First-principles data

* a-InGaZnO4 cooled at a rate of 270 × 10¹² K/s, In atom (with a share of the trapped electrons; neighbours O at 2.12, 2.14 and 2.18 Å; nearest metal In at 2.90 Å; 3.11 Å from the defect) at interstitial H (charge -1; as a hydroxyl; nearest metals Ga at 2.5 Å, Ga at 2.6 Å, Zn at 2.6 Å, In at 2.7 Å and Ga at 2.8 Å): r²SCAN (remark: a learned potential made the glass; it may ionize in a larger cell; metals trap two of the electrons, and in HSE06 such forms are almost never as stable as charge +1; includes a lasting rearrangement of the glass) gain of s electrons in the atom's sphere (relative to the same atom without the defect) 0.20